formula & system & method & remark & log10(k$_{des}$/s⁻¹) at 200 °C & log10(k$_{des}$/s⁻¹) at 300 °C & log10(k$_{des}$/s⁻¹) at 400 °C \\
\hline
Al(dmap)(CH3)2 adsorbed on Al-terminated NiAl(100) & dmap: 1-dimethylamino-2-propoxide & detailed balance with unit sticking on r²SCAN+rVV10//rev-vdW-DF2 & the same calculation in rev-vdW-DF2 missed its lab check on binding energies; some starts fell apart, so it may be short-lived & -6.0 & -1.6 & 1.5 \\
AlCl2I adsorbed on the Al/Cu-terminated (001) surface of η2-CuAl, indexed with b < c < a & - & detailed balance with unit sticking on optB88-vdW//rev-vdW-DF2 & the same calculation in rev-vdW-DF2 missed its lab check on binding energies & -7.2 & -2.9 & 0.0 \\